## MgO (Fm-3m), Mn on Mg's site, net spin 4 μB at charge +1 and 5 μB at charge 0
DD-r²SCAN results
remark: such values missed their lab check
vertical transition energy for radiative electron capture, initial charge state +1: 3.31 eV
vertical photoionization energy for electron emission from charge state 0: 6.95 eV
vertical luminescence energy for valence-band hole capture, initial defect charge 0: 1.67 eV
E_opt (vertical), hole photoionization to the valence band from charge +1: 5.32 eV

## Si(110) surface with each outermost Si atom capped by one H atom, surface Si atom (bonded to 3 Si, and to O of the adsorbate; 0.1 Å above the adsorbate-free surface's top heavy atom) beside reacted hexafluoroacetylacetone (enol) (turned into C5H3F6O2 (with H from the slab, on Si)), at a coverage of 0.80/nm²
r²SCAN+rVV10 results
remark: other products may be lower
lower end of the Si–Si bond-length range: 2.35 Å
maximum Si–Si bond length: 2.37 Å
length of the Si-O bond to the adsorbed species: 1.70 Å

## TiSi (Pnma), vacancy-mediated migration of lithium, Si-site substitution plus Si vacancy, b < c < a cell convention
DFT-r2SCAN results
remark: not checked against measurements
solute–vacancy binding energy (positive = attractive): -0.03 eV

## SiF3-NHSiH3 + H3PO4 reaction in water (Si–N bond breaking, silicon nitride cluster model), 2 added explicit waters, c(etchant) = 1 mol/L, along the associative path
ωB97M-V/SMD//B3LYP-D4 results
remark: this method missed its lab check
ΔG(separated reactants → reactant complex) at 25 °C: 28.4 kJ mol⁻¹
ΔG(INT1, adduct) at 25 °C relative to separated reactants: 6.2 kJ mol⁻¹
ΔG(separated reactants → TS2) at 25 °C (H transfer): 24.6 kJ mol⁻¹
Gibbs free energy of the second intermediate (adduct) relative to the separated reactants at 25 °C: -10.5 kJ mol⁻¹
free energy of the product complex with respect to the isolated reactants at 25 °C: -45.0 kJ mol⁻¹

## Cu substituting for Sc at the Al3Sc(111)/N-terminated WC-type TaN(0001) coincidence interface, Γ = 1/0.87 atoms/nm², 1:4 interface supercell, twisted by 0°, TaN lattice strained -1.6% and -1.6%
RPBE results
remark: the same calculation in r2SCAN missed its lab check; an idealized interface, with no sites tried inside the TaN; the conductor would break within itself first; the fracture surfaces are metastable
free-surface minus interface segregation energy per solute atom (Rice-Wang, negative = embrittling), with the solute on the Al3Sc fracture surface: 0.01 eV

## ferroelectric orthorhombic HfO2 (space group Pca21) with 1.56% of the anion sites occupied by S, variable-cell relaxation to zero stress, Hf32O63S supercell
DFT-HSE06 results
remark: not checked against measurements
theoretical band-gap energy (counting any defect levels): 5.01 eV

## substrate-free HfO2 film with a thickness of 6 cation layers, cut parallel to the (100) plane of the polar Pca21 crystal, polar axis: c, supercell: 1×2 (51 Å²), surfaces: bare, defects per supercell: 2 Nd_Hf + 1 V_O, dopant position: outermost cation layer
one-shot HSE06 on r²SCAN+rVV10 orbitals and geometries results
remark: not checked against measurements; the doped film is only metastable; includes a lasting rearrangement of the host; the k-mesh can miss a band edge; 4f levels left out
ionization energy of the surface near the dopants: 7.45 eV
E_vac − E_VBM at the far surface: 8.44 eV
electron affinity (EA) at the face closest to the dopants: 1.92 eV
electron affinity χ on the far side of the film: 2.92 eV
theoretical band-gap energy (counting any surface states): 5.52 eV

## pristine copper (100) substrate, surface Cu atom (bonded to 8 Cu, and to C of the adsorbate; 0.1 Å above the adsorbate-free surface's top heavy atom; one of 2 alike) beside the adsorbed product of the step ZnEt2 → ZnEt* + Et*, at a coverage of 0.99/nm²
RPBE ΔSCF on r²SCAN+rVV10 geometries results
remark: its lab check passed, but had no case like this; the product may have lower forms
BE(Cu 2p3/2) relative to the Fermi edge with single-line experimental calibration: 932.55 eV
copper 2p3/2 core-electron binding energy shift (ΔCEBE) from the same level in the substrate: -0.27 eV

## 2H-AlN, calcium substitutional on aluminum complexed with a nitrogen vacancy, charge -1, spin 1/2, about C1 symmetry, nucleus: Al with 3 N at 1.88 to 1.94 Å, 3.17 Å from the atom with the most spin
DD-PBE0 on HSE06 geometries results
remark: the sign means little, as η is near 1
quadrupole coupling constant CQ(²⁷Al): 4.24 MHz

## amorphous gallium-zinc oxide (2:1 Ga:Zn), O atom (bonded to 2 Ga and 2 Zn; 2.94 Å from the defect) at interstitial H (charge -1; as H on metal; nearest metals Zn at 1.7 Å, Ga at 1.7 Å, Ga at 2.8 Å, Ga at 3.0 Å and Ga at 3.4 Å)
DFT-r2SCAN results
remark: not checked against measurements; a learned potential made the glass; usually not the lowest form at this charge; without the cell's charged background, about 0.2 eV higher per unit of positive charge; with the core hole its sign may differ
ΔEB(O 1s, initial state) with respect to the pristine-film O average: 0.65 eV
ΔEB(O 1s, initial state) with respect to the same site in the defect-free cell: 0.00 eV

## cyclo[C(CH2CH3)CH2CH2CH2CH2] adsorbate on the Al-terminated (100) surface of NiAl
optB88-vdW//rev-vdW-DF2 results
remark: the same calculation in rev-vdW-DF2 missed its lab check
formation energy w.r.t. CH4(g) + H2(g): 4.15 eV

## HfS2 (P-3m1), 1T polytype, pulled in tension in the [2-1-10] direction, other stresses relaxed
r²SCAN+rVV10 results
remark: past the first instability in r2SCAN+rVV10
gap between the layers (at 15% tensile strain): 2.941 Å
gap between the layers (at 17.5% tensile strain): 2.895 Å
gap between the layers (at 20% tensile strain): 2.831 Å
gap between the layers (at 22.5% tensile strain): 2.742 Å
gap between the layers (at 23.8% tensile strain): 2.654 Å
gap between the layers (at 25% tensile strain): 2.546 Å

## the reaction Ru(C6H6)(chd)* → Ru(cyclo[CH2CHCHCHCHCH])(C6H6)* + H* on Ru(10-15) precovered with 5.9 CO per nm², 1.69 nm² cell, chd: 1,3-cyclohexadiene
rev-vdW-DF2 results
remark: this method missed its lab check on clean surfaces' barriers; any barrier to entering the layer is left out
saddle-point energy with respect to the gaseous reactant: -3.44 eV

## vacancy on the Si site near the interface of SiO2 and relaxed Si0.25Ge0.75 (001), z = 2.4 Å into Si0.25Ge0.75, with z = 0 at interface 1, site surrounded by 2 Ge and 2 Si nearest neighbours
DFT-HSE06 results
remark: one site in one model; the defect moves or rebonds away from this site; its rebonding leaves an atom further out short of a bond
net spin magnetic moment in charge state -4: 0.00 Bohr magnetons
d_min(Si-Ge) across the vacancy, q = -4: 2.40 Å

## reaction Al(Me-amd)Cl2* → Al(Me-amd)Cl* + Cl* on Al-terminated Ni2Al3(10-11), Me-amd: N,N'-dimethylacetamidinate
rev-vdW-DF2 results
remark: this method puts whole depositions too far uphill
reaction energy with each species adsorbed separately: -0.36 eV

## clean TiN(100), N atom (in C6H14N; bonded to 2 C, and to Ti of the surface) of the adsorbed product of the step SiH3* → SiH2* + H* (earlier: SiH3(NiPr2) dissociates at its bond to NiPr2), at a coverage of 0.86/nm²
PBEsol ΔSCF on r²SCAN+rVV10 geometries results
remark: not checked against measurements; the product may have lower forms
N 1s CLS (reference: N bonded to 2 C and Si in SiH3(NiPr2) gas, WF of the adsorbate-free surface added): -3.18 eV